With DFT (r2SCAN), we obtain for Ca₂ScHfO₆ (P2₁/c) a logarithmic derivative of the magnetic moment with respect to volume of 0.23 and a bulk modulus −V(∂P/∂V) of 149 GPa.
With DFT (r2SCAN), we obtain for Sc₆MnGa₅ (Immm) a number of electrons in occupied 4p states per Ga atom of 2.5 and an occupied Ga 4p band center relative to the Fermi level of -2.46 eV.